According to r2SCAN+rVV10, the band of the Hf-N stretch of N bonded to two C and Hf (mixed with the rock of CH3 bonded to C; rock of CH3 bonded to N; the higher in wavenumber of 2 such; 2 modes per cell) at the reacting site after the step N-H* + Hf(NEtMe)4 → N-Hf(NEtMe)3* + HNEtMe on α-cristobalite SiO2(101) surface with 4.9 NH2/nm² (simulation cell of 1.6 nm²) (remark: such values missed their lab check in r2SCAN+rVV10; one of several forms of this termination; the product may have lower forms) has an intensity-weighted ⟨ν̃_harm⟩ of 567 cm^-1 and a harmonic wavenumber after deuteration (H → D) of 489 cm^-1. According to PBEsol at r2SCAN's lattice, the (B_Be + V_Be) complex in wurtzite BeO (charge -1, Cs symmetry, local vibrational mode: the only one, mainly a stretch of O-B) (remark: its lab check passed, but had no case like this; may lie within the host's longitudinal optical band) has a wave number within the harmonic approximation of 1130 cm^-1. At the r2SCAN+rVV10 level, a gain peak (mostly the O-H stretch of hydrogen-bonded OH bonded to two Hf; the highest in wavenumber of 3 such) in the infrared difference spectrum (after less before, reacting groups only, field normal to the surface, 20 cm-1 line width) of the step O-H* + TaCl5 → O-TaCl4* + HCl on hydroxylated (-111) face of monoclinic-phase HfO2 with singly coordinated OH at 2.3 nm⁻² and bridging OH at 2.3 nm⁻² (simulation cell of 1.3 nm²) (remark: such values missed their lab check in r2SCAN+rVV10; the product may have lower forms) shows a wave number (harmonic) of 3390 cm^-1. At the PBEsol level, the band of the Si-H stretch of SiH bonded to three Si (2 modes per cell) at the reacting site after the step O-H* + O-MoO2Cl* → (O)2MoO2* + HCl (earlier: MoO2Cl2 binds at O-H and loses Cl as HCl) on Si(100)-(2×1) with 0.5 ML OH and 0.5 ML H (one of each on every dimer, OH all on one side of the row) (simulation cell of 1.2 nm²) (remark: the product may have lower forms) shows an intensity-weighted ⟨ν̃_harm⟩ of 2115 cm^-1.